We ran PBEsol on CsSnBrI2 perovskite [P4/mmm] (-0.75% biaxial strain in the (001) plane) and found that its avg. in-plane stress (+ = tension) is -0.390 GPa. When orthorhombic Au3Cu4 [No. 44] (+2% biaxial strain in the (001) plane, other dimensions held) is calculated with PBEsol (remark: doubtful), the avg. in-plane stress (+ = tension) is 6.430 GPa.